First-principles data

## Pb4SSe2Te in Cccm, No. 66
r2SCAN meta-GGA results
average volume per atom: 30.2 Å3/atom

## Ra2LaOsO6 in Fm-3m, +1% biaxial strain in the (001) plane
r2SCAN meta-GGA results
average volume per atom: 16.6 Å3/atom

## TaNiGa in P-62m, +2% biaxial strain in the (0001) plane
DFT (PBEsol) results
average volume per atom: 14.1 Å3/atom

## Sc2Pd2Pb in P4/mbm, +3% biaxial strain in the (110) plane
DFT (PBEsol) results
average volume per atom: 19.6 Å3/atom